r²SCAN+rVV10//rev-vdW-DF2 predicts that the reaction Si2H6* → SiH3SiH2* + H* on Ni/Si-terminated NiSi(111) precovered with 2.6 PF3 per nm² (1.16 nm² cell) (remark: not checked against measurements) has a reaction energy (each species adsorbed separately) of -1.53 eV.
optB88-vdW//rev-vdW-DF2 gives the reaction Ti(N(CH3)2)(NH3)(Cp)* → Ti(N(CH3)2)(Cp)* + NH3* on N/Ti-terminated TiN(100) (remark: this method puts whole depositions too far uphill) a reaction energy (each species adsorbed separately) of -0.42 eV.
r²SCAN+rVV10//rev-vdW-DF2 gives *SiCl₂F₂ → *SiCl₂F + *F on the Co/Si-terminated CoSi₂(110) facet (remark: not checked against measurements) a reaction energy (each species adsorbed separately) of -0.58 eV.
rev-vdW-DF2 predicts that the CH₃CH₂CH₂CH₂* → CH₃CH₂CH₂CH* + H* step on a η2-CuAl(001) slab with Al/Cu termination, Miller indices referred to axes b < c < a (remark: not checked against measurements) has a reaction energy (each species adsorbed separately) of 0.53 eV.
rev-vdW-DF2 on r²SCAN+rVV10 geometries gives the reaction Ge-Se + H2O → Ge-OH + H-Se of one molecule with one Ge-Se bond in amorphous GeSe₂ network (at one 2.34 Å bond picked for a low transition state, with the attacked Ge bonded to 4 Se, and the leaving Se to 2 Ge at an angle of 103° to the bond) (remark: the same calculation in r2SCAN+rVV10 missed its lab check on reaction energies; a learned potential made the glass) a reaction energy (from the free gas and the empty glass, negative if favourable) of 0.24 eV.
rev-vdW-DF2 on r²SCAN+rVV10 geometries gives the reaction Si-O + CH3OH → Si-OCH3 + H-O of one molecule with one Si-O bond in borophosphosilicate glass (BPSG) with 3 B and 2 P atoms per 14 Si atoms (Si₂₈B₆P₄O₇₅ cell) (at one 1.6 Å bond picked as typical, with the attacked Si bonded to 4 O, and the leaving O to 2 Si at an angle of 138° to the bond) (remark: the same calculation in r2SCAN+rVV10 missed its lab check on reaction energies; the glass is a bond-switching model) a reaction energy (from the free gas and the empty glass, negative if favourable) of 0.49 eV.
rev-vdW-DF2 predicts that *SiFCH₃ → *SiCH₃ + *F on the Si/Ti-terminated Ti₅Si₃(0001) facet (remark: not checked against measurements; the program warned about an electronic state) has a reaction energy (each species adsorbed separately) of -0.92 eV.
r²SCAN on r²SCAN+rVV10 geometries predicts that the reaction Si-O + CH3OH → Si-OCH3 + H-O of one molecule with one Si-O bond in amorphous Zn₂SiO₄ network (at one 1.58 Å bond picked for a low transition state, with the attacked Si bonded to 4 O, and the leaving O to 1 Si and 1 Zn at an angle of 136° to the bond) (remark: the same calculation in r2SCAN+rVV10 missed its lab check on reaction energies; a learned potential made the glass; other bonds change too; the search is unsure in glasses with a metal; the attacked bond doesn't fully break; counted from a lower form of the glass) has a reaction energy (from the free gas and the empty glass, negative if favourable) of 0.38 eV.
optB88-vdW//rev-vdW-DF2 predicts that the reaction Si3H8* → SiH3SiH2* + SiH3* on Si-terminated NbSi2(10-12) precovered with 5.2 I per nm² (1.53 nm² cell) (remark: not checked against measurements; an adsorbed state may be short-lived; the layer rearranges into a higher form than its reference, and a lower one may exist) has a reaction energy (each species adsorbed separately) of -0.94 eV.
rev-vdW-DF2 predicts that the reaction AlH(N(CH3)2)* → AlH* + N(CH3)2* on Al-terminated Ni2Al3(10-11) (remark: this method puts whole depositions too far uphill) has a reaction energy (each species adsorbed separately) of -0.21 eV.
RPBE//r²SCAN+rVV10 gives the reaction SiH2Cl* → SiH2* + Cl* (decomposition of an adsorbed fragment; the group's Cl moves to a surface Si atom that is three or more bonds from its site, and its Si atom bonds to a surface Si atom that is two bonds from its site) at the two atoms of one dimer (Si-SiH2Cl and Si-Cl) on Si(001)-2×1 surface with a single subsurface Ge atom beneath the reactive site, otherwise clean (2.36 nm² cell) (remark: not checked against measurements; a state with two lone dangling bonds may have a lower, spin-polarized form; the reference surface relaxed to a lower form) a reaction energy of -0.29 eV.
rev-vdW-DF2 on r²SCAN+rVV10 geometries predicts that the reaction Al-O + HBr → Al-Br + H-O of one molecule with one Al-O bond in amorphous Al₃O₃N network (at one 1.93 Å bond picked for a low product, with the attacked Al bonded to 5 O, and the leaving O to 3 Al at angles of 113° and 124° to the bond) (remark: the same calculation in r2SCAN+rVV10 missed its lab check on reaction energies; a learned potential made the glass; other bonds change too; the search is unsure in glasses with a metal; the molecule falls apart with no barrier) has a reaction energy (from the free gas and the empty glass, negative if favourable) of 1.19 eV.